- O2Si [Cc], F_O, position 4a, x/a = 0.44, y/b = 0.44, z/c = 0.02: DFT-HSE06 ε(+/0) − Ev 4.91 eV, Ec − ε(+/0) 2.58 eV, ε(0/-) − Ev 5.00 eV, Ec − ε(0/-) 2.49 eV
- hafnon (HfO4Si), N_O-Y_Hf pair: PBE0 (remark: N_O–Y_Hf(+4) may not be converged; the host may rearrange around N_O–Y_Hf(+1); the host may rearrange around N_O–Y_Hf(+4)) ε(4+/+) − Ev 1.62 eV
- barium titanium sulfide (Ba2TiS4) [P21/m], Va_Ti: DFT-HSE06 ε(2+/0) − Ev 1.41 eV, Ec − ε(2+/0) 1.89 eV, ε(0/2-) − Ev 2.01 eV, Ec − ε(0/2-) 1.29 eV, ε(2-/4-) − Ev 3.20 eV, Ec − ε(2-/4-) 0.11 eV
- Mg2S2SeZn [Cmc21], Ho_Zn: r²SCAN with HSE06 band edges (remark: further charges may be stable; 4f levels left out) ε(+/0) − Ev 3.41 eV, Ec − ε(+/0) 0.40 eV
- hexagonal La2O3 [P-3m1], Zr_La: DFT-r2SCAN ε(+/-) − Ev 4.03 eV
- barium magnesium arsenide (BaMg5As4) [P-3m1], Al_Mg, Wyckoff position 2d (1/3, 2/3, 0.21): DFT-HSE06 ε(+/0) − Ev 1.37 eV, Ec − ε(+/0) 0.02 eV
- magnesium cadmium zinc selenide (Mg2CdZnSe4) [I-42m], Va_Mg: DFT-HSE06 (remark: further charges may be stable) ε(2+/0) − Ev 0.68 eV, Ec − ε(2+/0) 2.04 eV, ε(0/2-) − Ev 1.22 eV, Ec − ε(0/2-) 1.49 eV
- tungsten molybdenum selenide (WMoSe4) [P-3m1], Va_Mo: r²SCAN+rVV10 with HSE06 band edges (remark: further charges may be stable) ε(0/-) − Ev 0.33 eV, Ec − ε(0/-) 1.05 eV, ε(-/4-) − Ev 0.71 eV, Ec − ε(-/4-) 0.67 eV
- YCuS2 [Pnma], Cu vacancy: r²SCAN with HSE06 band edges ε(0/-) − Ev 0.06 eV, Ec − ε(0/-) 2.61 eV
- ferroelectric orthorhombic O2Zr, Ba_Zr: r²SCAN with HSE06 band edges ε(0/2-) − Ev 1.53 eV, Ec − ε(0/2-) 3.96 eV
- AsRh2SbTi2 [Pm], Va_Sb, 1b site (0.37, 0.5, 0.62): DFT-HSE06 (remark: further charges may be stable) ε(+/0) − Ev 0.58 eV, Ec − ε(+/0) 0.91 eV, ε(0/2-) − Ev 0.82 eV, Ec − ε(0/2-) 0.68 eV, ε(2-/3-) − Ev 1.30 eV, Ec − ε(2-/3-) 0.19 eV
- bixbyite In2O3 [Ia-3], Ga_In-F_i pair: PBE0 (remark: Ga_In–F_i(+1) can rearrange into a lower defect; Ga_In–F_i(+1) is lower with its parts further apart; Ga_In–F_i can rearrange into a lower defect) ε(+/0) − Ev 0.64 eV